Within hybrid DFT (HSE06), Ruddlesden–Popper NaO4PrTi (remark: 4f levels left out) is found to have a calculated VBM–CBM gap of 4.28 eV.